Simulation summary

formula & space group & method & formation energy [eV atom⁻¹] \\
\hline
In3GaTe4 & P31m & r²SCAN+rVV10 & -0.4 \\